DFT results

1. tetragonal ordered In0.5Al0.5Sb [I-42d, #122], at T = 300 K: r2SCAN+rVV10 lattice thermal conductivity 15 W/(m K), isotopically pure lattice thermal conductivity 15 W/(m K), lattice thermal conductivity in 100 nm grains 4.3 W/(m K), lattice thermal diffusivity 12 mm²/s, isochoric heat capacity 1.23 MJ/(m³ K), heat capacity weighted anharmonic linewidth percent of frequency 0.60
2. CuScSnS4 [Imma]: r2SCAN meta-GGA vibrational free energy (50 K) 38 meV/atom, vibrational free energy (100 K) 35 meV/atom, vibrational free energy (200 K) 19 meV/atom, vibrational free energy (298 K) -6 meV/atom, vibrational free energy (600 K) -127 meV/atom, vibrational free energy (1000 K) -346 meV/atom
3. triclinic Au2CuPS4 [P1, #1]: r2SCAN meta-GGA (remark: signs depend on the cell's orientation) piezoelectric strain coefficient (d11) 1.0 pC/N, piezoelectric strain coefficient (d12) 0.4 pC/N, piezoelectric strain coefficient (d13) -6.8 pC/N, piezoelectric strain coefficient (d14) -4.9 pC/N, piezoelectric strain coefficient (d15) -5.6 pC/N, piezoelectric strain coefficient (d16) 14.6 pC/N
4. hexagonal Bi3Sr5 [P63/mcm, #193]: r2SCAN+rVV10 mean phonon frequency 85 cm-1, Debye temperature of the mean phonon frequency 163 K, widest phonon gap 0 cm-1, zero point energy 15.8 meV/atom, isochoric specific heat at 298 K 0.184 J/(g K)
5. tetragonal Cs2AsOF5 [I4mm, #107]: r2SCAN meta-GGA rms displacement along one axis at 298 K (Cs) 0.163 Å, rms displacement along one axis at 298 K (As) 0.145 Å, rms displacement along one axis at 298 K (O) 0.170 Å, rms displacement along one axis at 298 K (F) 0.181 Å
6. Ag2HgSiTe3Se [Cm]: r2SCAN+rVV10 mean phonon frequency (Ag) 77 cm-1, mean phonon frequency (Hg) 55 cm-1, mean phonon frequency (Si) 320 cm-1, mean phonon frequency (Te) 110 cm-1, mean phonon frequency (Se) 141 cm-1
7. post-perovskite PtCaO3: r2SCAN meta-GGA mean phonon frequency (Ca) 231 cm-1, mean phonon frequency (Pt) 197 cm-1, mean phonon frequency (O) 475 cm-1
8. tetragonal ordered In0.5Al0.5P [I-42d, #122]: r2SCAN meta-GGA mean linear thermal expansion (100 K) 0.6 ppm/K, mean linear thermal expansion (200 K) 3.1 ppm/K, mean linear thermal expansion (300 K) 4.3 ppm/K, mean linear thermal expansion (400 K) 4.8 ppm/K, mean linear thermal expansion (500 K) 5.0 ppm/K, mean linear thermal expansion (700 K) 5.3 ppm/K